1. Ni2CoGaSe4 in Cm: DFT-r2SCAN total magnetic moment per atom 0.00 Bohr magnetons per atom
2. HfK2Se3 in Cmc21: DFT-PBE total magnetic moment per atom 0.00 Bohr magnetons per atom
3. Pd2RbTl2 in I4/mmm: DFT-r2SCAN total magnetic moment per atom 0.00 Bohr magnetons per atom
4. Ca3MgSe4 in I4/mmm: DFT-HSE06 total magnetic moment per atom 0.00 Bohr magnetons per atom
5. CoF6OW in Cm: DFT-PBE total magnetic moment per atom 0.00 Bohr magnetons per atom
6. CaN2Ti in R-3m: DFT-r2SCAN total magnetic moment per atom 0.00 Bohr magnetons per atom
7. MnO3Tc in Pnma: DFT-HSE06 total magnetic moment per atom 0.00 Bohr magnetons per atom
8. H3OP in R3m: r2SCAN+D4 total magnetic moment per atom 0.00 Bohr magnetons per atom
9. Li2LuO4Y in P21: DFT-HSE06 total magnetic moment per atom 0.00 Bohr magnetons per atom
10. perovskite LaO3Tm: DFT-PBE (remark: 4f moments left out) total magnetic moment per atom 0.00 Bohr magnetons per atom
11. CsI5Pb2 in Cmmm: r2SCAN+rVV10 total magnetic moment per atom 0.00 Bohr magnetons per atom
12. Cu2S4W in I-42m: DFT-HSE06 total magnetic moment per atom 0.00 Bohr magnetons per atom
13. AsLi3 in Fm-3m: DFT-PBE total magnetic moment per atom 0.00 Bohr magnetons per atom
14. Be2MgMnTe4 in I-42m: r2SCAN+rVV10 total magnetic moment per atom 0.00 Bohr magnetons per atom
15. ordered MgSe0.2S0.8 in R3m: r2SCANh total magnetic moment per atom 0.00 Bohr magnetons per atom
16. Fe4N5Zr in P3m1: DFT-r2SCAN total magnetic moment per atom 0.00 Bohr magnetons per atom
17. Fe5NaO8 in R-3m: r2SCAN+U total magnetic moment per atom 0.36 Bohr magnetons per atom
18. FeLiMn2O4 in I-4: r2SCAN+U total magnetic moment per atom 0.62 Bohr magnetons per atom
19. BaLi2Sn in Pmmn: DFT-r2SCAN total magnetic moment per atom 0.00 Bohr magnetons per atom
20. Fe3SiZr2 in P63/mmc: DFT-r2SCAN total magnetic moment per atom 0.74 Bohr magnetons per atom
21. NaCuNiF6 in P42/m: r2SCAN+U total magnetic moment per atom 0.00 Bohr magnetons per atom
22. AuIn2 in P21/c: DFT-PBE total magnetic moment per atom 0.00 Bohr magnetons per atom
23. Cs2N4NbV in F-43m: DFT-PBE total magnetic moment per atom 0.00 Bohr magnetons per atom
24. FeKO3 in P4mm: DFT-r2SCAN total magnetic moment per atom 0.63 Bohr magnetons per atom
25. LiAgVO4 in Imma: DFT-r2SCAN total magnetic moment per atom 0.00 Bohr magnetons per atom
26. Al5CuGd3 in P-62m: DFT-r2SCAN (remark: the magnetic order is undecided) total magnetic moment per atom 0.00 Bohr magnetons per atom
27. AlCaHSi in P3m1: r2SCAN+rVV10 total magnetic moment per atom 0.00 Bohr magnetons per atom
28. KSO3F·H2O in Cc: r2SCAN+rVV10 total magnetic moment per atom 0.00 Bohr magnetons per atom
29. TiHCl in R-3m: r2SCAN+rVV10 (remark: the magnetic order is undecided) total magnetic moment per atom 0.04 Bohr magnetons per atom
30. Ac2AsRbS2 in P-3m1: r2SCAN+rVV10 total magnetic moment per atom 0.00 Bohr magnetons per atom
31. Cs2EuF6 in I4/mmm: DFT-r2SCAN total magnetic moment per atom 0.56 Bohr magnetons per atom
32. AsP3U3 in Cc: DFT-r2SCAN total magnetic moment per atom 0.86 Bohr magnetons per atom